Calculated properties

Task: estimate the PBEsol result for L12 NbCo$_{3}$ (111) (t$_{film}$ = 6.2 Å).
Answer: work function φ 5.00 eV

Q: What does RPBE give for Sb substituting for Se (site 2 of 2) in Mg2MnSe3 in C2/m (1 in 18) (remark: doubtful: it includes the strain energy of another functional's geometry)?
A: The substitutional energy is 2.93 eV.

Task: estimate the PET-OMAD-S (machine-learned potential) result for CsLiS (11-20) in P6$_{3}$/mmc (t$_{film}$ = 8.5 Å).
Answer: E$_{surf}$ 0.32 J m-2

Task: estimate the rev-vdW-DF2 result for ZrMoN$_{2}$ (11-20) in P-6m2 (t$_{film}$ = 6.0 Å).
Answer: work function φ 3.81 eV

Q: What does PBEsol give for calcium chloride (110) in Fm-3m (t$_{film}$ = 9.4 Å)?
A: The E$_{surf}$ is 0.27 J m-2.

Q: What does HSE06 give for substitutional N ($\mathrm{N_{C}}$) (site 1 of 2) in graphite (carbon) in P6$_{3}$/mmc (3.57% N-doped) (remark: doubtful)?
A: The total spin magnetic moment of the cell is 0.500 μB and the maximum spin magnetic moment on a single atom is 0.053 μB.

Q: What does PBE0@PBE give for sodium yttrium fluoride in R-3m?
A: The calculated minimum direct energy gap is 9.637 eV.

Task: estimate the LAK result for Sr2HfZrO6 in I4/m (remark: doubtful: it includes the strain energy of another functional's geometry).
Answer: E$_{f}$ -3.71 eV per atom